Computed values

CaSnCd2O4 in P1 was studied in HSE06, where its calculated energy band gap equals 2.52 eV.
Within rev-vdW-DF2, ordered Ga0.5Al0.5Se0.75S0.25 in #156 (at 1 GPa) is found to have a volume of 23.5 Å³/atom.
Within PBEsol, FeIr2Zn in #123 (under biaxial strain of +3% in the (001) plane) is found to have a magnetization M of 0.00 μB/atom.
Within rev-vdW-DF2, SnC2N2O2 in #2 is found to have a volume of 15.0 Å³/atom.
Within PET-OMAD-S (machine-learned potential), Cd3Mg3S2Se4 in #156 (ε_[11-20] = -1%, uniaxial) is found to have a volume of 25.9 Å³/atom.
Within OFR2, Mo3MnSe8 in #166 (lattice parameters set to Cr3MnSe8 values) is found to have a magnetization M of 0.18 μB/atom.
Ti3Ru3IrPt2Sn3 in Imm2 (+0.75% uniaxial strain along [100]) was studied in PBEsol (remark: doubtful: the average over energy may be far from the value at the Fermi level itself, and can even change the other way), where its density of states within about 0.4 eV of the Fermi energy equals 0.395 states/eV per atom.
Eu2Co3RuSi4 in C222 was studied in r²SCAN, where its volume equals 15.8 Å³/atom.
Within r²SCAN, ordered K2Au2Sn0.5Ge0.5 in #5 is found to have an average Ge-site bond length (4 nearest neighbors) of 2.608 Å.
CrMoO6 in #123 was studied in r²SCAN, where its density of states within about 0.2 eV of the Fermi energy equals 0.453 states/eV per atom.
Within PBEsol, Mg2GaVO6 in #146 (lattice parameters set to Mg2InVO6 values) is found to have a static ε_r of 25.4.
Heusler VRu2Ga was studied in PBEsol, where its volume equals 13.2 Å³/atom.
Within r²SCAN, MoRu2 in C2/m is found to have a density of states within about 0.2 eV of the Fermi energy of 0.789 states/eV per atom.
Within r²SCAN, Rh2Pt5 in C2/m (+1% uniaxial strain along [100]) is found to have a density of states within about 0.2 eV of the Fermi energy of 1.795 states/eV per atom, an energy difference ΔE with respect to the unstrained lattice of 0.907 meV atom⁻¹ and a stress along the uniaxial loading direction (positive for tension) of 1.944 GPa.
Within r²SCAN, Sc2MoS in #166 is found to have a magnetization M of 0.37 μB/atom.
ordered Sn0.25Ge0.75Se0.75Te0.25 in #38 was studied in TASK (remark: doubtful), where its harmonic average of the effective mass of holes over crystal directions equals 0.114 m_e.